Computed values

formula  symmetry  case  theory  remark  result  measured
orthorhombic Pd<sub>13</sub>Au<sub>3</sub>  Amm2  nickel at the palladium position (Ni<sub>Pd</sub>) (site 1 of 7), 1 out of 26  r2SCAN  doubtful  density of states within about 0.4 eV of the Fermi energy 1.157 states/eV per atom; spin polarization P close to the Fermi level -39.23 %; total magnetization of the cell 10.06 Bohr magnetons  -
tetragonal MoCo<sub>8</sub>  I4/mmm  (101) slab, t<sub>film</sub> = 12.7 Å  r2SCAN  doubtful  density of states within about 0.2 eV of the Fermi energy 0.976 states/eV per atom; spin polarization P close to the Fermi level -26.53 %; highest spin magnetic moment among all atomic sites 1.955 Bohr magnetons  -
tetragonal V<sub>8</sub>Mo  I4/mmm  (101) slab, t<sub>film</sub> = 11.3 Å  r2SCAN+SOC  -  density of states within about 0.2 eV of the Fermi energy 1.274 states/eV per atom  -
monoclinic CaAlSiN<sub>3</sub>  P2<sub>1</sub>  -  PET-OMAD-S (machine-learned potential)  -  VRH shear modulus G 90.80 GPa; Hill-averaged Young's modulus 231.3 GPa; Voigt-Reuss-Hill Poisson ratio ν<sub>VRH</sub> 0.274; polycrystalline P-wave velocity 9.473 km s⁻¹; aggregate shear-wave velocity V<sub>S</sub> 5.285 km s⁻¹; Debye temperature Θ<sub>D</sub> from the average sound velocity 772.2 K  -
triclinic LiC<sub>2</sub>HO<sub>2</sub>  P-1  (010) slab, t<sub>film</sub> = 9.4 Å  LDA  -  VBM depth below vacuum 6.6 eV  -
tetragonal Mn<sub>4</sub>Co<sub>3</sub>Ni  P4/mmm  (110) slab, t<sub>film</sub> = 10.0 Å  r2SCAN  -  net magnetic moment μ 2.4 μB/atom  -
KHgSe  -  (001)-cut slab, about 7 Å thick, orientation given in the ordered crystal's axes, with cesium in place of the outermost potassium  LDA  -  VBM depth below vacuum 2.7 eV  -
monoclinic AgGaTe<sub>2</sub>  P2<sub>1</sub>/c  -  HSE06  -  E<sub>f</sub> -0.4 eV atom⁻¹  AgGaTe2 (I-42d): formation enthalpy -140.2 kJ/mol, or -0.3633 eV/atom
rhombohedral ZnTe  R-3m  isolated sheet, 2-layer  rVV10  -  conduction-band effective mass 0.07 m_0  -
Nb5Mo7Pt2Al2  Pm  -  PBEsol  -  density of states within about 0.4 eV of the Fermi energy 0.907 states/eV per atom  -
monoclinic NiCr<sub>2</sub>S<sub>4</sub>  C2/m  (001) slab, t<sub>film</sub> = 5.1 Å  PBEsol+DMFT  -  maximum long-time d-shell magnetic moment in the paramagnetic phase 0.644 Bohr magnetons; largest unscreened (instantaneous) d-shell local moment 2.066 Bohr magnetons; quasiparticle mass renormalisation 1.625  -
hexagonal Mg<sub>2</sub>Ga  P6<sub>3</sub>/mmc  (0001) slab, t<sub>film</sub> = 21.6 Å  WC  -  density of states within about 0.2 eV of the Fermi energy 0.380 states/eV per atom  -
orthorhombic NbRuAu  Cmcm  neutral gold antisite on the niobium site (Au<sub>Nb</sub>), 36-site supercell  HSE06  -  density of states within about 0.4 eV of the Fermi energy 0.331 states/eV per atom  -
orthorhombic FeRh<sub>2</sub>Al<sub>8</sub>  Immm  (001) slab, t<sub>film</sub> = 5.3 Å  r2SCAN+rVV10  not the ground state; doubtful  spin polarization P close to the Fermi level -10.04 %  -
tetragonal La<sub>2</sub>YSn  P4/mmm  lead at the tin position (Pb<sub>Sn</sub>), 25% Pb doping  r2SCAN+SOC  -  density of states within about 0.4 eV of the Fermi energy 1.163 states/eV per atom  -
hexagonal Mg<sub>2</sub>NiSi  P6<sub>3</sub>/mmc  (11-20) slab, t<sub>film</sub> = 10.2 Å  r2SCAN  -  average distance from each atom to its closest neighbor 2.502 Å; film thickness (nucleus to nucleus) 8.779 Å; minimum nearest-neighbour distance 2.220 Å  -